Calculated properties

We ran optB88-vdW on the (110) surface of YIrGe in Pnma (5.4 Å film) and found that its theoretical electronic band gap is 0.00 eV. We ran DFT (PBEsol) on the Ge_Ni defect (6-fold site) in GdNi7O12 in Im-3, no. 204 (1 of 14 replaced) and found that its a-axis length is 7.121 Å, its average nearest-neighbor distance at the 6-coordinate dopant site is 1.901 Å and its relative variation of the volume per atom is 0.686 %. We ran hybrid DFT (HSE06) on HfTiZr6Pd4 in I4mm, no. 107 and found that its aggregate shear-wave velocity V_S is 2.513 km/s and its θ_D from elastic constants is 311.6 K. When GaAl5As3Sb3 in Pmm2, no. 25 is calculated with DFT (PBEsol), the theoretical largest spacing between adjacent energy levels near the Fermi level is 0.651 eV and the theoretical energy gap between occupied and unoccupied states is 0.651 eV. When Cu2Au3Sn in P1, no. 1 is calculated with PET-OMAD-S (machine-learned potential), the Voigt–Reuss–Hill shear modulus is 18.19 GPa, the Young's modulus (Voigt–Reuss–Hill average) is 51.99 GPa, the highest Γ-point phonon frequency of the simulation cell is 216.2 cm^-1, the Poisson's ratio from the Hill-averaged bulk and shear moduli is 0.429, the isotropic aggregate V_P is 3.195 km/s and the aggregate shear-wave velocity V_S is 1.128 km/s. When the neutral v_Ge defect (4-fold site) in TiCoGe2 in P4/nmm, no. 129 (32-atom cell, μ_i = μ_i(pure element)) is calculated with DFT (PBEsol), the E_form is 2.78 eV. We ran r2SCAN+rVV10 on Ba3Nb2CrO9 in P-3m1, no. 164 and found that its DOS within ~0.4 eV of E_F is 0.139 states/eV per atom, its spin polarization near the Fermi level is -75.78 % and its maximum spin magnetic moment on a single atom is 2.381 Bohr magnetons. We ran SOGGA on the neutral Y_i defect in YPtSi in Pnma, no. 62 (simulation box of 24 atoms) and found that its DOS within ~0.4 eV of E_F is 0.397 states/eV per atom. We ran r2SCAN+rVV10 on a neutral Li interstitial in Ba3Hf2MnO9 in P-3m1 (30-atom cell) and found that its theoretical energy gap between occupied and unoccupied states is 0.746 eV. We ran PET-MAD-S 1.6 (machine-learned potential) on the Cl_Te defect (site 1 of 7) in TiMo3STe7 in Pm, no. 6 (1 of 14 replaced) (remark: doubtful: it includes the strain energy of another functional's geometry) and found that its substitutional energy is -0.15 eV. When the Te_Sb defect in In5NAs3Sb in R3m, no. 160 (1 of 4 replaced) is calculated with DFT (PBEsol), the substitutional energy is -0.44 eV. We ran DFT (r2SCAN) on La4Rh4InGa in C2/m, no. 12 and found that its V/N is 22.7 Å³ per atom. We ran hybrid DFT (HSE06) on the ScIrCoGa(110) surface in F-43m, no. 216 (thickness t = 10.7 Å) and found that its theoretical electronic band gap is 0.00 eV. We ran DFT (r2SCAN) on the Gd2Ge2O7(110) surface in C2/m, no. 12 (thickness t = 11.1 Å) and found that its maximum spin magnetic moment on a single atom is 6.752 Bohr magnetons. We ran r2SCAN+D3(BJ)+SOC on the BaPd2Ge(11-20) surface in P6_3/mmc, no. 194 (thickness t = 10.9 Å) (remark: doubtful) and found that its DOS within ~0.2 eV of E_F is 0.651 states/eV per atom. When the (10-10) surface of Co5Ni in P-62m (11.1 Å film) is calculated with BEEF-vdW, the DOS within ~0.2 eV of E_F is 1.010 states/eV per atom, the spin polarization near the Fermi level is -72.08 % and the maximum spin magnetic moment on a single atom is 1.899 Bohr magnetons.